Simulation summary

Formula, Method, Result
"ZrTe(101̄0) (P6̄m2) deposited on NaCl(100) (Fm3̄m), coincidence cell 2", r2SCAN+rVV10, minimum distance across the interface d_min 3.22 Å; interface dipole 0.268 eV
P63/mcm Mn5Ge3(0001) on P-3m1 ZrS2(0001), r2SCAN+rVV10, minimum distance across the interface d_min 2.54 Å; interface dipole -1.74 eV
Ti₃AlN(100) (Pm3̄m) deposited on BP(100) (F4̄3m), r2SCAN+rVV10, minimum distance across the interface d_min 2.02 Å
Ta₂GaC(0001) (P6₃/mmc) deposited on AlGaN₂(100) (Pmc2₁) [wurtzite (11-20)], r2SCAN+rVV10, minimum distance across the interface d_min 2.15 Å; interface dipole 1.07 eV
C(110) (Fd3̄m) deposited on BN(110) (F4̄3m), r2SCAN+rVV10, minimum distance across the interface d_min 1.53 Å
HfSi(210) (Pnma) deposited on BP(100) (F4̄3m), r2SCAN+rVV10, minimum distance across the interface d_min 1.96 Å; interface dipole -0.462 eV
YP(100) (Fm3̄m) deposited on BaO(100) (Fm3̄m), r2SCAN+rVV10, minimum distance across the interface d_min 2.46 Å; interface dipole 2.95 eV
"MoP(0001) (P6̄m2) deposited on MgCl₂(0001) (P3̄m1), coincidence cell 2", r2SCAN+rVV10, minimum distance across the interface d_min 2.73 Å; interface dipole 1.58 eV
Ru₅Si₃(110) (Pbam) deposited on La₂GeI₂(0001) (R3̄m), r2SCAN+rVV10, minimum distance across the interface d_min 2.71 Å; interface dipole 0.334 eV
Bi(011̄2) (R3̄m) deposited on MgTe(101̄0) (P6₃mc), r2SCAN+rVV10, minimum distance across the interface d_min 3.22 Å; interface dipole -0.709 eV
P-3m1 Ta2C(01-11) on F-43m BP(110), r2SCAN+rVV10, minimum distance across the interface d_min 1.78 Å; interface dipole -0.866 eV
HfW₂(111) (Fd3̄m) deposited on K₃Sb(0001) (P6₃/mmc), r2SCAN+rVV10, minimum distance across the interface d_min 2.83 Å; interface dipole 3.88 eV